Computed values

1. AlCuBr₄ (#112), Sn_Al defect, 1/4 substitution: GGA-PBEsol (remark: doubtful) total spin moment m_s of the cell 0.323 Bohr magnetons, largest local magnetic moment (spin contribution) 0.056 Bohr magnetons
2. In₇N₂P₃As₂ (#8), Sn_As defect (site 1 of 2), 25% Sn doping: HSE (remark: doubtful) total spin moment m_s of the cell 0.000 Bohr magnetons, largest local magnetic moment (spin contribution) 0.000 Bohr magnetons